Calculated properties

Crystal	Symmetry	Case	Functional	Remark	Result
nickel monoaluminide (NiAl)	Pm-3m	Ag dissolved, rich limits from the elemental reference phases or the onset of spontaneous vacancy formation, neglecting secondary compound phases	DFT (r2SCAN)	this method missed its lab check	equilibrium activation energy of diffusion by Al vacancies, from its most stable site (Ni-rich) 3.00 eV; equilibrium activation energy of diffusion by Al vacancies, from its most stable site (Al-rich) 4.95 eV
titanium trialuminide (TiAl$_3$)	I4/mmm	Pt dissolved, rich limits from the elemental reference phases or the onset of spontaneous vacancy formation, neglecting secondary compound phases	DFT (r2SCAN)	this method missed its lab check; this route is in doubt	equilibrium activation energy of diffusion by Al vacancies, from its most stable site (Ti-rich) 3.14 eV; equilibrium activation energy of diffusion by Al vacancies, from its most stable site (Al-rich) 4.42 eV
scandium trialuminide (Al$_3$Sc)	Pm-3m	Si dissolved, rich limits from the elemental reference phases or the onset of spontaneous vacancy formation, neglecting secondary compound phases	optB86b-vdW on r²SCAN geometries	the same calculation in r2SCAN missed its lab check	equilibrium activation energy of diffusion by Al vacancies, from its most stable site (Al-rich) 2.30 eV; equilibrium activation energy of diffusion by Al vacancies, from its most stable site (Sc-rich) 1.66 eV